DFT results

Formula; Case; Method; Remark; Shortest Si–Si distance [angstrom]; Closest Si···N contact [angstrom]; Closest Si···Ti contact [angstrom]; Shortest N–N distance [angstrom]; Closest N···Ti contact [angstrom]; Shortest Ti–Ti distance [angstrom]
amorphous phase of Ti48Si12N40; quenched from the melt; DFT (PBEsol); a learned potential made the glass; 2.30; 1.72; 2.42; 2.43; 1.87; 2.52